{"compound": "reaction Ru(PhEt)(chd)* + O* → Ru(cyclo[CH2CHCHCHCHCH])(PhEt)* + OH* on Ru(10-15)", "system": "PhEt: ethylbenzene, chd: 1,3-cyclohexadiene", "method": "RPBE//rev-vdW-DF2", "remark": "a bond is so stretched that an adsorbate may be little more than its pieces; the barrier may be far too high, as the path may not begin at the reactant's lowest pose", "ΔE‡ from the separately adsorbed reactants [eV]": 1.84}